Computed values

OsAl (space group No. 221), vacancy-mediated migration of Sb, at an Os lattice site with a paired Os vacancy, rich limits bounded by the pure elements or by spontaneously forming vacancies, no competing compounds included
functional: optB86b-vdW on r2SCAN geometries
remark: the same calculation in r2SCAN missed its lab check; an upper bound; diffusion in real samples may be far faster
activation energy of diffusion with equilibrium vacancies, Os-rich: 4.11 eV
activation energy of diffusion with equilibrium vacancies, Al-rich: 3.38 eV

Ru (space group P63/mmc), randomly placed As atoms on Ru sites, 3.1 per 100 lattice sites
functional: DFT (PBEsol)
N(EF): 0.79 states/(eV atom)

unmodified tungsten (110), ordered monolayer of the phosphonic acid C11H26NO3P (R-PO(OH)2 → RPO3H* + ½ H2, R = 11-aminoundecyl), 3.54 molecules per square nanometre, with 1 in the computational cell
functional: rev-vdW-DF2
remark: this kind of calculation missed its lab check
film thickness from the topmost atom of the uncoated substrate to the topmost atom of the monolayer, ignoring hydrogen: 12.4 Å

beta-gallium oxide, C(O)-v(O) associate, charge -1, spin 1/2, on the O site with 3 Ga at a mean 1.91 Å and the O site with 4 Ga at a mean 2.01 Å, about Cs symmetry, nucleus: O with 3 Ga at 1.83 to 1.95 Å, 4.31 Å from the atom with the most spin
functional: PBEsol on HSE06 geometries
remark: this charge is never the stable one
a_iso(¹⁷O): -8.99 MHz
anisotropic ¹⁷O hyperfine coupling constant b (A∥ = a + 2b): -1.00 MHz
¹⁷O quadrupole coupling constant: 5.14 MHz
atomic spin population (Voronoi partitioning): 0.007 electrons

Al2O3 film on the GaN(0001) substrate, Ga atom (bonded to 1 H at 1.64 Å and 3 N at 1.94 to 1.97 Å; bonded to the added H; 0.9 Å into the GaN from the interface at the Ga face (0001) of GaN) at an O vacancy with added 2 H (charge 0; 0.7 Å into the amorphous Al2O3 from the interface at the Ga face (0001) of GaN) in a stack
functional: r2SCAN ΔSCF on HSE06 geometries
remark: atoms' shifts narrowly missed their lab check; one small model of the interface; the glass has partly ordered
ΔEB(Ga 2p) with respect to the mean EB inside the GaN without the defect: 0.09 eV

non-crystalline In–Ga–Zn oxide with [In]:[Ga]:[Zn] = 5:1:6, In atom (with a share of the trapped electrons; neighbours O at 2.17, 2.17, 2.18 and 2.48 Å; nearest metal Zn at 2.59 Å; 2.36 Å from the defect) at an O vacancy holding one H (charge -1; as H on metal; the missing O was bonded to 2 In and 2 Zn; nearest metals Zn at 2.0 Å, In at 2.0 Å, Zn at 2.2 Å, In at 2.4 Å and Zn at 3.1 Å)
functional: LAK on r2SCAN geometries
remark: such values missed their lab check, which had only other elements; a learned potential made the glass; it may ionize in a larger cell; metals trap two of the electrons, and in HSE06 such forms are almost never as stable as charge +1
QCC C_Q for In-115: -288 MHz
EFG tensor asymmetry: 0.29

bare Pt(111), reaction F* + SiF3* → SiF4 (ligand's removal by a reducing agent's fragment; following SiF4 → SiF3* + F*; the grafted Si is bonded to one Pt of the surface), 1.07 nm² cell
functional: r2SCAN+rVV10
remark: not checked against measurements; its electronic state is in doubt
reaction energy to the separated products: -0.61 eV
ΔE_rxn (adsorbed products, before desorption): 0.03 eV

cubic indium phosphide (space group No. 216), Pt(i) center, N_defect = 1E+20 cm-3, zero defect charge
functional: PBEsol (partly with r2SCAN force constants) + T-matrix and Boltzmann transport
remark: the same calculation in r2SCAN missed its lab check; from a small supercell, whose images affect the defect strongly; rough, as an atom is too loosely held to be harmonic
κ_lat at 300 K with defect-induced IFC changes alone (defect mass set to zero): 13.9 W/mK